Calculated properties

Formula	Case	Functional	Remark	Molecular adsorption energy (negative if bound) [eV]
bare W(110) surface	MoO2Br2 adsorbed on a full inhibitor layer of (dimethylamino)trimethylsilane (bound by SiMe3(NMe2) → SiC5H14N* + ½ H2; 2.0 per nm²), 1.48 nm² cell	optB88-vdW//r2SCAN+rVV10	not checked against measurements	-3.98
amorphous HfO$_2$ with an OH density of 6.7 nm⁻² and an adsorbed O-Ru(cymene)(chd·H)* left by O-H* + Ru(cymene)(chd)	H2 adsorbed, 1.19 nm² cell	optB88-vdW//r2SCAN+rVV10	not checked against measurements; one patch of a glass that a learned potential made	-0.15
amorphous SiO$_2$ surface bearing 4.1 OH groups per nm²	tricarbonyl(trimethylenemethane)ruthenium adsorbed on a full inhibitor layer of (dimethylamino)dimethyl(3,3,3-trifluoropropyl)silane (bound by SiMe2(C2H4CF3)(NMe2) + H* → SiC5H10F3* + C2H7N; 2.1 per nm²), 1.45 nm² cell	rev-vdW-DF2//r2SCAN+rVV10	not checked against measurements; one patch of a glass that a learned potential made; the slab has a lower form	-0.54
bare TiN(100) slab	H2 adsorbed on a full inhibitor layer of butylamine (bound by BuNH2 → C4H10N* + ½ H2; 5.6 per nm²), 1.78 nm² cell	optB88-vdW//r2SCAN+rVV10	r2SCAN+rVV10 missed its lab check on layers' densities and losses	-0.04
bare Cu(111)	H2O adsorbed on a full inhibitor layer of (dimethylamino)dimethyl(octyl)silane (bound by SiMe2(nOct)(NMe2) → SiC12H28N* + ½ H2; 1.3 per nm²), 1.48 nm² cell	r2SCAN+rVV10	this method missed its lab check on layers' densities and losses	-0.39
bare Ru(10-10)	tetrakis(dimethylamido)hafnium adsorbed on a full inhibitor layer of aniline (bound by aniline → C6H6N* + ½ H2; 3.3 per nm²), less one molecule per cell,, 0.92 nm² cell	rev-vdW-DF2//r2SCAN+rVV10	not checked against measurements; crowded by its periodic images; its electronic state is in doubt; r2SCAN+rVV10's magnetism here may be an artefact	-1.10